When BaNiO2 (Cmcm) ((100)-plane biaxial strain: +2.4%) is calculated with GGA-PBEsol (remark: doubtful), the hole mass (harmonic mean over directions) is 1.344 m_e. When KNa2Se4V (I-42m) is calculated with DFT-LDA, the hole mass (harmonic mean over directions) is 0.990 m_e. When AgGaTe2 (I-42d) (-0.5% uniaxial strain along [110]) is calculated with GGA-PBEsol (remark: doubtful: the gap is so narrow that the bands may be inverted), the hole mass (harmonic mean over directions) is 0.078 m_e. We ran mBJ on AlAs3In2 (Cm) and found that its hole mass (harmonic mean over directions) is 0.251 m_e. When FeLu3O6 (Cmc21) is calculated with r2SCAN meta-GGA (remark: doubtful), the hole mass (harmonic mean over directions) is 1.764 m_e. We ran GFN1-xTB (tight binding) on ordered W0.75Mo0.25S2 (Imm2) (remark: doubtful: it relaxed to a cell whose proportions differ from the given one's by over 8%) and found that its hole mass (harmonic mean over directions) is 0.753 m_e. When ClCsF6 (R-3m) is calculated with AM05 (remark: doubtful), the hole mass (harmonic mean over directions) is 6.914 m_e. When Br2I4In2Zr (C2/m) is calculated with GGA-PBEsol (remark: doubtful), the hole mass (harmonic mean over directions) is 0.601 m_e. When BaSiSb2O8 (C2/m) is calculated with r2SCAN meta-GGA (remark: doubtful), the hole mass (harmonic mean over directions) is 2.251 m_e. We ran r2SCAN meta-GGA on K3SeTaTe3 (R3m) and found that its hole mass (harmonic mean over directions) is 0.711 m_e. When Cs2InF5 (P4/mmm) is calculated with HSE06 hybrid DFT (remark: doubtful), the hole mass (harmonic mean over directions) is 6.183 m_e. We ran r2SCAN meta-GGA on Ba2SrZr2PbO9 (P-3m1) (remark: doubtful) and found that its hole mass (harmonic mean over directions) is 1.267 m_e.